Cs2RbCr2Br7 in I4/mmm
functional: r2SCAN+U+rVV10
states at the Fermi level: 0.18 per eV per atom

orthorhombic SrMg2Al in Cmcm
functional: r2SCAN
interband ε2 (3 eV): 6.5
interband ε2 (5 eV): 2.1

orthorhombic Hf2Zn2In in Cmmm
functional: r2SCAN
unscreened plasma energy of free electrons: 3.69 eV
least unscreened plasma energy over polarisations: 3.31 eV
lowest plasmon: 15.62 eV
sunlight absorbed by an opaque piece: 46 %
daylight through a 10 nm film: 23 %
width of hyperbolic range: 0.00 eV

tetragonal Sc2IrPt3Sn4 in P-4m2
functional: r2SCAN
states at the Fermi level: 0.56 per eV per atom

monoclinic Zn2Ni9O13 in C2/m
functional: r2SCAN+U
mean Bader basin volume (Zn): 8.8 Å³
mean Bader basin volume (Ni): 8.0 Å³
mean Bader basin volume (O): 10.2 Å³

monoclinic La2MnO5 in P21/c
functional: r2SCAN+U
electron mass (along c): 0.33 m_e
electron mass (along b): 3.4 m_e
electron mass (normal to the bc plane): 23 m_e

monoclinic Ca3Mo2O7 in Cc
functional: r2SCAN+U
elastic constant (C46): -3.5 GPa

Sc3Mn2IrGe3 in Amm2
functional: r2SCAN
shear modulus: 72.4 GPa
Young's modulus: 178 GPa
Poisson ratio: 0.23
density: 7.10 g/cm³
hydrostatic bulk modulus: 110 GPa
universal anisotropy index: 0.09

hexagonal Ti5Ru in P63/mmc
functional: r2SCAN
net moment: 0.3 μB per atom

Li7UO6 in R3
functional: r2SCAN+U shifted to the HSE06 gap
refractive index at long wavelengths: 1.79
electronic permittivity: 3.20
refractive index at 589 nm: 1.82
birefringence at long wavelengths: 0.045
birefringence at 589 nm: 0.048
Abbe number: 39

orthorhombic HfMn6Al6 in Imm2
functional: r2SCAN
states at the Fermi level per eV per atom of its element (Hf 5d): 0.52
states at the Fermi level per eV per atom of its element (Mn 3d): 0.46
states at the Fermi level per eV per atom of its element (Al 3p): 0.18

triclinic V4O7F5 in P1
functional: r2SCAN+U
volume: 12 Å³ per atom

C26H22Bi2Br6S4 in P-1
functional: r2SCAN+rVV10
electrons per atom (filled shells, C 2p): 3.1
electrons per atom (filled shells, Bi 6s): 2.0
band centre from the valence band top (filled shells, Bi 6s): -10.29 eV
electrons per atom (filled shells, Bi 6p): 2.0
electrons per atom (filled shells, H 1s): 0.7
band centre from the valence band top (filled shells, H 1s): -6.10 eV

Cu2Si2As3P in C2
functional: r2SCAN
states at the Fermi level per eV per atom of its element (Cu 3d): 0.40
states at the Fermi level per eV per atom of its element (Si 3p): 0.13
states at the Fermi level per eV per atom of its element (As 4s): 0.030
states at the Fermi level per eV per atom of its element (As 4p): 0.70
states at the Fermi level per eV per atom of its element (P 3p): 0.55

monoclinic Cs2Cd2Po2S in C2/m
functional: HSE06
calculated band gap: 1.8 eV

Y2MnCrO6 in P21/c
functional: r2SCAN+U
mean Bader charge (Y): 2.24 e
mean Bader charge (Mn): 1.81 e
mean Bader charge (Cr): 1.84 e
mean Bader charge (O): -1.36 e